Computed values

compound & case & method & remark & minimum Ir–Ir bond length [Å] & max. Ir-Ir bond distance [Å] & Ir–O(ads) bond length [Å] \\
\hline
bare Ir(111) surface & surface Ir atom (bonded to 9 Ir, and to O of the adsorbate; level with the adsorbate-free surface's top heavy atom; one of 2 alike) beside the adsorbed product of the step Cu(acac)2 → Cu(acac)* + acac*, adsorbate coverage of 0.98 per nm² & r²SCAN+rVV10 & the product may have lower forms & 2.68 & 2.76 & 2.14 \\